| crystal | symmetry | case | method | result |
|---|---|---|---|---|
| Mn<sub>2</sub>NRuZn | P4/mmm | - | GGA-PBEsol | DOS within ~0.4 eV of E<sub>F</sub> 0.672 states/eV per atom; highest spin magnetic moment among all atomic sites 2.045 μB |
| PtZn<sub>3</sub> | Pm-3m | cobalt substituting for platinum, 1 out of 8 | GGA-PBEsol | DOS within ~0.4 eV of E<sub>F</sub> 0.360 states/eV per atom |